{"formula": "EuBO3", "sg": "No. 4", "xc": "DFT (r2SCAN)", "mass per unit volume [g cm⁻³]": 6.31, "energy above the lowest-energy combination of other phases [meV per atom]": 88, "cohesive energy of the solid [eV/atom]": 6.32}
{"formula": "GeF2", "sg": "P212121", "case": "compare: mixture", "xc": "RPBE against the same mixture", "energy above the competing-phase mixture (RPBE) [meV per atom]": -89}